Calculated properties

TiMnO4 in P4/m by r2SCAN+U → density 3.82 g/cm³, energy above competing phases 43 meV/atom
SnPdTe4 in P2/m by r2SCAN+rVV10 → density 7.44 g/cm³, cohesive energy 3.24 eV/atom, states at Fermi level 0.423 per eV per atom
HgTe in P3221 by r2SCAN+rVV10 → density 8.84 g/cm³, energy above competing phases 9 meV/atom, cohesive energy 1.78 eV/atom [experiment: HgTe (F-43m): cohesive energy 1.65 eV per atom; HgTe (zincblende, F-43m): density 8.2 g/cm³]
Zr2ScN3 in Immm by r2SCAN → density 6.31 g/cm³, energy above competing phases 2 meV/atom, cohesive energy 7.01 eV/atom, states at Fermi level 0.26 per eV per atom
RhAlLa2O6 in Pmc21 by r2SCAN → density 7.14 g/cm³, energy above competing phases 20 meV/atom, cohesive energy 6.38 eV/atom
InIr24Ni11 in Pmmm by r2SCAN → density 18.65 g/cm³, energy above competing phases 47 meV/atom, cohesive energy 6.22 eV/atom, states at Fermi level 1.05 per eV per atom
Hf2Sc2Li2N5 in P-3m1 by r2SCAN → density 7.47 g/cm³, energy above competing phases 14 meV/atom, cohesive energy 6.14 eV/atom, states at Fermi level 0.15 per eV per atom
Na2Ba4O5 in R-3m by r2SCAN+rVV10 → density 5.54 g/cm³, energy above competing phases 14 meV/atom, cohesive energy 4.73 eV/atom